First-principles data

We ran r2SCAN+SOC on Ba₂MgGa₄Al₃ (P4̄m2) and found that its density of states within about 0.4 eV of the Fermi level is 0.291 states/eV per atom.
When a neutral missing C atom (site 1 of 2) in ZrTi₅C₆ (C2/m) (36-atom cell) is calculated with DFT-HSE06, the density of states within about 0.4 eV of the Fermi level is 0.148 states/eV per atom.
When Mg₂MnO₃ (C2/m) is calculated with AM05, the largest spin moment on one atom is 4.425 μB.
We ran BEEF-vdW on a Ge atom occupying a Zn lattice site in Ba₂ZnO₃ (C2/c) (1 in 4) and found that its calculated widest gap near the Fermi level is 2.324 eV and its calculated gap between filled and empty levels is 2.324 eV.